First-principles data

According to HSE06 ΔSCF on r²SCAN geometries, an In atom (with a share of the trapped electrons; neighbours O at 2.08, 2.15, 2.32, 2.33 and 2.47 Å; nearest metal In at 3.04 Å; 1.84 Å from the defect) at an O vacancy with one H 2.3 Å away (charge -1; as H on metal; the missing O was bonded to 2 In and 1 Zn; the metals nearest to the vacant site are In at 1.6 Å, In at 1.8 Å, Zn at 2.3 Å, Zn at 2.8 Å and Zn at 3.3 Å) in In-Ga-Zn oxide (amorphous, 2:1:2 metal atomic ratio) (remark: not checked against measurements; a learned potential made the glass; metals trap two of the electrons, and in HSE06 such forms are almost never as stable as charge +1; without the cell's charged background, about 0.2 eV higher per unit of positive charge) has a core-electron binding energy shift ΔCEBE of In 3d from the In mean in the defect-free film of -0.41 eV.

According to r²SCAN ΔSCF, an In atom (with a share of the trapped electrons; neighbours O at 2.17, 2.31, 2.37 and 2.47 Å; nearest metal Zn at 3.21 Å; 1.79 Å from the defect) at an O vacancy with one H 2.6 Å away (charge -1; as H on metal; the missing O was bonded to 3 In and 1 Zn; the metals nearest to the vacant site are In at 1.8 Å, Zn at 2.3 Å, In at 2.3 Å, In at 2.6 Å and Zn at 2.8 Å) in amorphous In-Ga-Zn oxide (In:Ga:Zn = 2:1:3) (remark: not checked against measurements; a learned potential made the glass; it may ionize in a larger cell; metals trap two of the electrons, and in HSE06 such forms are almost never as stable as charge +1; without the cell's charged background, about 0.2 eV higher per unit of positive charge) has a core-electron binding energy shift ΔCEBE of In 3d from the In mean in the defect-free film of -0.63 eV.

According to r²SCAN ΔSCF, an In atom (with a share of the trapped electrons; neighbours O at 2.07, 2.40, 2.41 and 2.46 Å; nearest metal In at 3.00 Å; 1.59 Å from the defect) at an O vacancy (charge 0; the missing O was bonded to 3 In and 1 Zn; nearest metals In at 1.6 Å, In at 2.1 Å, In at 2.4 Å, Zn at 2.7 Å and In at 3.7 Å) in a-InZnO (In:Zn = 2:1) (remark: not checked against measurements; a learned potential made the glass; it may ionize in a larger cell) has a core-electron binding energy shift ΔCEBE of In 3d from the In mean in the defect-free film of -0.47 eV.

At the LAK ΔSCF on r²SCAN geometries level, an In atom (with a share of the trapped electrons; neighbours O at 2.09, 2.15, 2.21 and 2.22 Å; nearest metal Ga at 2.62 Å; 3.38 Å from the defect) at an O vacancy holding one H (charge -1; as H on metal; the missing O was bonded to 2 In and 1 Ga; nearest metals In at 1.9 Å, In at 2.0 Å, Ga at 2.8 Å, In at 3.4 Å and In at 3.4 Å) in a-InGaO (In:Ga = 2:1) (remark: not checked against measurements; a learned potential made the glass; it may ionize in a larger cell; metals trap two of the electrons, and in HSE06 such forms are almost never as stable as charge +1; includes a lasting rearrangement of the glass; without the cell's charged background, about 0.2 eV higher per unit of positive charge) shows a core-electron binding energy shift ΔCEBE of In 3d from the In mean in the defect-free film of -0.74 eV.

At the HSE06 ΔSCF on r²SCAN geometries level, the metal atom (of those within 4 Å) whose 1s level changes most at an O vacancy (charge +2) in a-InGaO (In:Ga = 3:1) (remark: not checked against measurements; a learned potential made the glass; without the cell's charged background, about 0.2 eV higher per unit of positive charge; some sites aren't minima in HSE06; some sites include a lasting rearrangement of the glass) shows an In 3d binding energy minus its mean value in the defect-free film (minimum over 27 In sites) of -0.16 eV, a shift in In 3d core-electron binding energy (ΔCEBE) from the In average of the film without defects, maximum of 27 indium sites of 0.84 eV, a mean In 3d binding energy of the 6 sites bound to 4 O minus that of all In atoms in the defect-free film of 0.60 eV, a mean In 3d binding energy of the 16 sites bound to 5 O minus that of all In atoms in the defect-free film of 0.37 eV and a mean In 3d binding energy of the 5 sites bound to 6 O minus that of all In atoms in the defect-free film of 0.31 eV.

According to HSE06 ΔSCF on r²SCAN geometries, an In atom (neighbours O at 2.06, 2.10, 2.12, 2.14 and 2.32 Å; nearest metal In at 3.16 Å; 2.47 Å from the defect) at an O vacancy (charge +2; the missing O was bonded to 3 In; nearest metals In at 2.3 Å, In at 2.5 Å, In at 2.8 Å, In at 3.2 Å and In at 3.2 Å) in a-InZnO (In:Zn = 5:1) (remark: not checked against measurements; a learned potential made the glass; without the cell's charged background, about 0.2 eV higher per unit of positive charge) has a core-electron binding energy shift ΔCEBE of In 3d from the In mean in the defect-free film of 0.66 eV.

At the HSE06 ΔSCF on r²SCAN geometries level, an In atom (with a share of the trapped electrons; neighbours O at 2.07, 2.09, 2.18 and 2.40 Å; nearest metal In at 2.66 Å; 2.68 Å from the defect) at interstitial H (charge -1; as a hydroxyl; nearest metals Ga at 2.3 Å, Ga at 2.6 Å, In at 2.6 Å, Ga at 2.6 Å and In at 2.7 Å) in a-InGaO (In:Ga = 1:1) (remark: not checked against measurements; a learned potential made the glass; metals trap two of the electrons, and in HSE06 such forms are almost never as stable as charge +1; includes a lasting rearrangement of the glass; without the cell's charged background, about 0.2 eV higher per unit of positive charge) shows a core-electron binding energy shift ΔCEBE of In 3d from the In mean in the defect-free film of -0.48 eV.

At the r²SCAN ΔSCF level, an In atom (neighbours O at 2.05, 2.11, 2.12, 2.22 and 2.26 Å; nearest metal Zn at 3.01 Å; 2.66 Å from the defect) at interstitial H (charge +1; as a hydroxyl; nearest metals Ga at 2.6 Å, In at 2.7 Å, In at 2.8 Å, In at 2.9 Å and Zn at 3.3 Å) in In-Ga-Zn oxide (amorphous, 5:1:6 metal atomic ratio) (remark: not checked against measurements; a learned potential made the glass; without the cell's charged background, about 0.2 eV higher per unit of positive charge) shows a core-electron binding energy shift ΔCEBE of In 3d from the In mean in the defect-free film of 0.51 eV.

At the HSE06 ΔSCF on r²SCAN geometries level, an In atom (with a share of the trapped electrons; neighbours O at 2.17, 2.21, 2.22, 2.23 and 2.30 Å; nearest metal Ga at 2.84 Å; 1.88 Å from the defect) at an O vacancy (charge 0; the missing O was bonded to 1 In and 2 Ga; nearest metals Ga at 1.5 Å, In at 1.9 Å, Ga at 2.4 Å, Ga at 3.3 Å and Ga at 3.7 Å) in amorphous In-Ga-Zn oxide (In:Ga:Zn = 2:3:1) (remark: not checked against measurements; a learned potential made the glass) shows a core-electron binding energy shift ΔCEBE of In 3d from the In mean in the defect-free film of -0.49 eV.

At the r²SCAN ΔSCF level, an In atom (neighbours O at 2.04, 2.10, 2.10, 2.12, 2.37 and 2.50 Å; nearest metal Zn at 3.05 Å; 2.33 Å from the defect) at interstitial H (charge +1; as a hydroxyl; nearest metals In at 2.3 Å, In at 2.5 Å, In at 2.6 Å, Zn at 2.7 Å and In at 2.8 Å) in In-Ga-Zn oxide (amorphous, 3:2:1 metal atomic ratio) (remark: not checked against measurements; a learned potential made the glass; without the cell's charged background, about 0.2 eV higher per unit of positive charge) shows a core-electron binding energy shift ΔCEBE of In 3d from the In mean in the defect-free film of 0.33 eV.

At the HSE06 ΔSCF on r²SCAN geometries level, an In atom (with a share of the trapped electrons; neighbours O at 2.14, 2.16 and 2.18 Å; nearest metal In at 2.96 Å; 3.56 Å from the defect) at interstitial H (charge -1; as a hydroxyl; nearest metals In at 2.5 Å, Zn at 2.7 Å, Zn at 2.7 Å, In at 3.6 Å and Ga at 3.6 Å) in a-InGaZnO4 at a low density of 4.75 g/cm³ (remark: not checked against measurements; a learned potential made the glass; metals trap two of the electrons, and in HSE06 such forms are almost never as stable as charge +1; without the cell's charged background, about 0.2 eV higher per unit of positive charge) shows a core-electron binding energy shift ΔCEBE of In 3d from the In mean in the defect-free film of -0.41 eV.

At the r²SCAN ΔSCF level, an In atom (with a share of the trapped electrons; neighbours O at 2.13, 2.15 and 2.23 Å; nearest metal In at 2.89 Å; 2.62 Å from the defect) at interstitial H (charge -1; as a hydroxyl; nearest metals In at 2.6 Å, In at 2.7 Å, In at 2.7 Å, In at 2.7 Å and In at 2.7 Å) in In-Ga-Zn oxide (amorphous, 4:1:1 metal atomic ratio) (remark: not checked against measurements; a learned potential made the glass; the structure isn't a minimum in HSE06; it may ionize in a larger cell; metals trap two of the electrons, and in HSE06 such forms are almost never as stable as charge +1; without the cell's charged background, about 0.2 eV higher per unit of positive charge) shows a core-electron binding energy shift ΔCEBE of In 3d from the In mean in the defect-free film of -0.01 eV.